{"formula": "the aqueous reaction HBr + AlCl2(AsH2)(H2O) → AsH3 + AlBrCl2(H2O)", "case": "undissociated molecules at 1 mol/L in pure water, no explicit solvent", "xc": "DLPNO-CCSD(T)/CBS//B3LYP-D4 plus ωB97M-V/SMD solvation", "remark": "checked against only a few measurements", "Gibbs energy of reaction at 25 °C [kJ/mol]": -106.6}
{"formula": "a-In–Ga–Zn–O with cation ratio In:Ga:Zn = 1:2:1", "case": "In atom (bonded to 6 O; 2.91 Å from the defect) at an O vacancy holding one H (charge +1; as H on metal; the missing O was bonded to 1 In and 2 Ga; nearest metals Ga at 1.6 Å, Ga at 2.8 Å, In at 2.8 Å, In at 2.9 Å and Zn at 3.2 Å)", "xc": "HSE06 on r2SCAN geometries", "remark": "such values missed their lab check, which had only other elements; a learned potential made the glass", "quadrupole coupling C_Q of ¹¹⁵In [MHz]": 233}
{"formula": "Al3Ni2", "sg": "P-3m1", "case": "vacancy-mediated migration of La, on the Ni sublattice, in a pair with one Ni vacancy", "xc": "RPBE on r2SCAN geometries", "remark": "not checked against measurements; the host rearranges differently round the pair and the lone vacancy; in the lowest pair an atom of Al has filled the Ni vacancy and left its own site empty", "solute-vacancy binding energy (positive if they attract) [eV]": 1.05}
{"formula": "capacitor at V = 0 (film: wurtzite Al0.67Sc0.33N (0001), both electrodes: TiN (111) with Ti termination)", "case": "8 cation planes thick, ordered alloy with zigzag chains of the rarer cation, rock-salt TiN strained to fit the film, single domain, with Ga in place of all the outermost cations at its top interface", "xc": "PBEsol on r2SCAN+rVV10 geometries", "remark": "not checked against measurements; the electrode is strained by up to 5.6%; an interface reacted; carriers spilled into the film in r2SCAN+rVV10, so barriers and fields reflect a pinned band edge, not the interface", "difference between the polarities in the two interfaces' mean electron barrier (polarized up minus down) [eV]": -0.05}
{"formula": "α-quartz SiO2(10-10) with a vicinal silanol density of 7.6 nm⁻²", "case": "band of the symmetric Si-C stretch of CH3 bonded to Si (mixed with the symmetric Si-O stretch of O bonded to two Si; one mode per cell) at the reacting site after the step O-H* + SiMe3(NMe2) → O-SiMe3* + HNMe2, slab model with a cell area of 1.3 nm²", "xc": "rev-vdW-DF2", "remark": "not checked against measurements; the product may have lower forms; less sure, as it couples to atoms that were held", "infrared intensity (per cell, field normal to the surface) [km/mol]": 2.3}
{"formula": "O2 on the Rh(111) surface at a hexafluoroacetylacetonate precoverage of 1.3 nm⁻²", "case": "1.57 nm² cell, hfac: hexafluoroacetylacetonate", "xc": "optB88-vdW//rev-vdW-DF2", "remark": "the same calculation in rev-vdW-DF2 missed its lab check on clean surfaces", "adsorption energy (negative if bound) [eV]": -1.76}
{"formula": "gaseous Pt(OH)(Me-amd)⁻", "case": "rearranged, anion of: (N,N'-dimethylacetamidinato)(hydroxo)platinum", "xc": "ωB97M-V//ωB97X-D3(BJ)", "ground-state spin multiplicity": 2}
{"formula": "one Re atom on free-standing graphene with a divacancy whose 4 rim atoms are alternately substituted by N and O", "case": "at its adsorption site", "xc": "r2SCAN+rVV10", "remark": "this method missed its lab check", "distance from the sheet's mid-plane [Å]": 0.28}
{"formula": "Hf(cyclo[C(CH2)CHCHCHCH]) adsorbed on Hf/N-terminated HfN(100)", "xc": "rev-vdW-DF2", "net Bader charge on the adsorbate [e]": -0.01, "work function change on adsorption (one adsorbate per 1.03 nm²) [eV]": 0.63, "highest harmonic wavenumber of the adsorbate [cm-1]": 3148}
{"formula": "(11-21)/[1-100] symmetric tilt GB in hcp Ti", "case": "extension normal to the interface at 0 K, in-plane cell vectors frozen, 36-site bicrystal, minimum width 5.1 Å, interfaces 13 Å apart, 520 eV kinetic energy cutoff, strain relative to the solute-free bicrystal length, tensile stress positive", "xc": "RPBE", "remark": "a lower structure of the boundary may exist; the cell's two boundaries interact", "normal stress (at 30% strain) [GPa]": 15.9}
{"formula": "amorphous In-Zn mixed oxide with a molar In-to-Zn ratio of 1:5", "case": "H on metal at an O vacancy holding one H (charge +1)", "xc": "LAK on r2SCAN geometries", "remark": "such values missed their lab check, which had only other elements; a learned potential made the glass; some sites include a lasting rearrangement of the glass", "size of the quadrupole coupling C_Q of ²H (mean over 19 sites) [MHz]": 0.050, "size of the quadrupole coupling C_Q of ²H (lowest of 19 sites) [MHz]": 0.028, "size of the quadrupole coupling C_Q of ²H (highest of 19 sites) [MHz]": 0.067, "scatter (1σ) of the size of the quadrupole coupling C_Q of ²H (over 19 sites) [MHz]": 0.011, "size of the quadrupole coupling C_Q of ²H (mean over the 7 sites where it's bonded to 1 In and 1 Zn) [MHz]": 0.048, "size of the quadrupole coupling C_Q of ²H (mean over the 7 sites where it's bonded to 2 Zn) [MHz]": 0.056}
{"formula": "uncovered (111) face of iridium", "case": "band of the symmetric Si-C stretch of CH3 bonded to Si (one mode per cell) at the reacting site before the step SiMe3* → SiMe2* + Me* (earlier: SiMe3(NMe2) dissociates at its bond to NMe2), slab model with a cell area of 1.0 nm²", "xc": "rev-vdW-DF2", "mean length of the stretching bonds [Å]": 1.898}
{"formula": "sellaite (magnesium difluoride)", "case": "vanadium on the Mg site", "xc": "DFT-HSE06", "remark": "less sure for a partly filled d or f shell; the host's gap may be too narrow; this method missed its lab check", "transition level above valence band (+2/+1) [eV]": 2.04, "transition level below conduction band (+2/+1) [eV]": 7.43, "transition level above valence band (+1/0) [eV]": 5.04, "transition level below conduction band (+1/0) [eV]": 4.43}
{"formula": "HI adsorbed on the MeCp-precovered Ru(0001) surface (1.9 MeCp/nm²)", "case": "periodic surface cell of 1.59 square nanometres", "xc": "rev-vdW-DF2", "remark": "this method missed its lab check on clean surfaces", "adsorption energy (negative if bound) [eV]": -0.79}
{"formula": "(Ca, Hf) co-doped layered hexagonal Al0.67Sc0.33N with 8.33% Ca and 8.33% Hf on the cation sites, layers held flat", "case": "cell and ions relaxed to zero stress, single Al24Sc16Hf4Ca4N48 SQS cell", "xc": "r2SCAN+rVV10", "volume per cation site [Å³]": 23.64, "c/a ratio": 1.249}
{"formula": "aqueous AlCl2(H2O)-NHAl(OH)2(H2O) + OH⁻ reaction (Al–N cleavage, AlN cluster model)", "case": "hydrolysis in 1 M etchant with 3 extra explicit solvent waters", "xc": "PBE0-D3(BJ)/SMD//B3LYP-D4", "remark": "this method missed its lab check; the metal has fewer neighbors than in many solids, so may react far more easily than its film; the metal may hold too few waters; ωB97M-V's barriers on metals are below measured ones; forms with a further bridge, which can be much lower, were left out", "Gibbs energy barrier at 25 °C (largest rise from the reactants or any minimum reached first) [kJ/mol]": 37.7, "log10 of the Eyring rate per bond in s⁻¹ (25 °C, 1 mol/L of etchant)": 6.2}
{"formula": "PF3 adsorbed on (110)-oriented, Al/Rh-terminated RhAl after predeposition of 11.9 Al atoms per nm²", "case": "periodic surface cell of 1.01 square nanometres", "xc": "rev-vdW-DF2", "shortest bond from adsorbate P to surface Al [Å]": 2.40, "longest F-P bond length within the adsorbate [Å]": 1.59}
{"formula": "an extra K atom in amorphous Ta36Si14N50", "case": "relaxed from the largest voids, mean over sites", "xc": "RPBE on r2SCAN geometries", "remark": "the same calculation in r2SCAN missed its lab check; a learned potential made the glass; the glass settled further at some sites; an estimate, as the glass settled further at some sites; single hops understate the barrier to diffusion", "solution energy at the easiest hop's saddle (against bulk K) [eV]": 3.81}
{"formula": "(111) face of silicon with one hydrogen atom chemisorbed on every outermost atom", "case": "reaction Si-H* + Ta(NMe2)5 → Si-Ta(NMe2)4* + HNMe2 (ligand exchange on a hydrogen-ended surface), computational cell spanning 1.15 nm^2", "xc": "r2SCAN+rVV10", "length of the new Ta-Si bond in the product [Å]": 3.15}
{"formula": "Cl-adsorbed diamond(100) (θ = 2.0 Cl/nm², clean starting surface: 2×1, symmetric dimers)", "case": "removal of one surface atom as CCl(g), in-plane supercell area: 1.01 nm2", "xc": "HSE06//r2SCAN+rVV10", "remark": "not checked against measurements; an upper bound; r2SCAN+rVV10's magnetism here may be an artefact", "removal energy (at the easiest site found, with any ligands taken from the surface) [eV]": 8.48}
{"formula": "Al3Zr", "sg": "I4/mmm", "case": "interstitial N next to a vacancy of Al, vacancy on the 4c Al site, D023 structure", "xc": "DFT-r2SCAN", "remark": "not checked against measurements", "formation energy relative to that of N's most stable site (extreme Al-rich limit, where a native defect costs no energy) [eV]": 1.94, "formation energy relative to that of N's most stable site (extreme Zr-rich limit, where a native defect costs no energy) [eV]": 0.20, "formation energy relative to that of N's most stable site (chemical potentials midway between their two extremes) [eV]": 0.67}
{"formula": "Si at the Σ3 (112)[1-10] coherent twin boundary in bcc W", "case": "replacing W, 1.36 solute atoms per nm²", "xc": "PBEsol+SOC + Landauer transport", "remark": "the same calculation in r2SCAN missed its lab check on pure metals' clean boundaries; the functionals differ widely on the added resistance; may not be converged", "specific resistance added to the clean boundary's [fΩ m²]": 0.12, "specific resistance [fΩ m²]": 1.30, "mean electron reflection probability [%]": 50.5, "Landauer conductance per area [×10¹⁵ S/m²]": 0.3871}
{"formula": "a-In–Ga–Zn–O with cation ratio In:Ga:Zn = 10:1:1", "case": "O atom (bonded to 4 In; to 3 In without the defect; 3.44 Å from the defect) at an O vacancy holding one H (charge -1; as H on metal; the missing O was bonded to 3 In and 1 Zn; nearest metals In at 2.1 Å, In at 2.1 Å, Zn at 2.2 Å, In at 2.6 Å and Zn at 3.7 Å)", "xc": "HSE06 on r2SCAN geometries", "remark": "such values missed their lab check; a learned potential made the glass; it may ionize in a larger cell; metals trap two of the electrons, and in HSE06 such forms are almost never as stable as charge +1", "quadrupole coupling C_Q of ¹⁷O [MHz]": 4.58}
{"formula": "α-aluminum(III) oxide", "sg": "R-3c", "case": "pair made of La on the Al site and La on the Al site (La_Al–La_Al), -1 charge state, S = 1/2, symmetry close to C1", "xc": "DD-PBE0 on HSE06 geometries", "net spin on all the Al atoms [electrons]": 0.07, "net spin on all the La atoms [electrons]": 0.56, "net spin on all the O atoms [electrons]": 0.37}